crystal; space group; theory; result
Mg2ZnSn; P4/mmm; r²SCAN; "field gradient Vzz (Mg) 0.08 ×10²¹ V/m²; field gradient's asymmetry (Mg) 0.23; quadrupole coupling size (Mg) 0.388 MHz; highest NQR line (Mg) 0.115 MHz; field gradient Vzz (Zn) -0.99 ×10²¹ V/m²; field gradient's asymmetry (Zn) 0.00"
SrPtAl2; Cmcm; r²SCAN; "plasma frequency 4.29 eV; rms Fermi velocity 5.98 ×10⁵ m/s; resistivity times mean free path 17.0 ×10⁻¹⁶ Ω m²; lowest plasma frequency 3.39 eV; highest plasma frequency 4.77 eV; resistivity times mean free path along best axis 14.2 ×10⁻¹⁶ Ω m²"
rhombohedral graphite (C); -; r²SCAN+rVV10; "colour CIELAB (L*) 56; colour CIELAB (a*) 1; colour CIELAB (b*) 1; colour CIELAB (C*) 1"
C4H26B14N4O26; P-1; r²SCAN+rVV10; mean electron mass 0.97 m_e
K3Li(SeO3)2; P-3m1; r²SCAN; "electron density of states mass 2.2 m_e; effective density of conduction states at 300 K 8.1e+19 per cm³; distance to the next conduction band 0.00 eV; hole mass 16 m_e; hole density of states mass 17 m_e; effective density of valence states at 300 K 1.8e+21 per cm³"
Y2RuZn; P4/mmm; r²SCAN; "electrons per atom (filled shells, Y 4d) 2.2; band centre from the Fermi level (filled shells, Y 4d) -1.85 eV; electrons per atom (filled shells, Ru 4d) 7.5; band centre from the Fermi level (filled shells, Ru 4d) -1.77 eV; electrons per atom (filled shells, Zn 3d) 9.9; band centre from the Fermi level (filled shells, Zn 3d) -7.22 eV"
RaH2SiP4O14; P-1; r²SCAN; distance to the next valence band 0.05 eV
Tm2Co3Si5; C2/c; r²SCAN; volume 14 Å³/atom
Sc4Rh2PdIn; R-3m; r²SCAN; "electrons per atom (filled shells, In 5s) 1.3; band centre from the Fermi level (filled shells, In 5s) -6.25 eV; electrons per atom (filled shells, In 5p) 2.7; band centre from the Fermi level (filled shells, In 5p) -2.51 eV"
Ni3Cr(PO4)4; Pm; r²SCAN+U; site moments (Cr) 1.92 μB
AuSiAs; C2; r²SCAN; "elastic constant (C11) 92.1 GPa; elastic constant (C12) 58.0 GPa; elastic constant (C13) 76.2 GPa; elastic constant (C22) 233 GPa; elastic constant (C23) 71.6 GPa; elastic constant (C33) 168 GPa"
C16H20CoN14S2; P-1; r²SCAN+rVV10; "distance to the next valence band of its spin 0.12 eV; distance to the valence top of the other spin 0.49 eV"
BiAmV2O8; I-4m2; r²SCAN; electron mass (along c) 25 m_e
Sr2Pd21As6; Fm-3m; r²SCAN; energy of formation -0.5 eV/atom
Fr2AgGaF6; Fm-3m; r²SCAN; "computed least direct gap 3.35 eV; computed band gap with spin-orbit coupling 3.29 eV; computed least direct gap with spin-orbit coupling 3.29 eV"
Sr3CaTc2N6; P-3m1; HSE06; "computed least direct gap 2.26 eV; computed band gap with spin-orbit coupling 2.13 eV"